First-principles data

near-interfacial (V_O + N) defect in the a-Al2O3/bixbyite In2O3(001) heterostructure, 4.7 Å past interface 1 into the bixbyite In2O3 by TASK (remark: one site in one model; one charge is only metastable; the passivant doesn't stay bonded at the defect; the defect moves or rebonds away from this site; includes a wider rearrangement of the stack; the same calculation in HSE06 missed its lab check) -> transition level above valence band of bixbyite In2O3 (+5/+4) -0.97 eV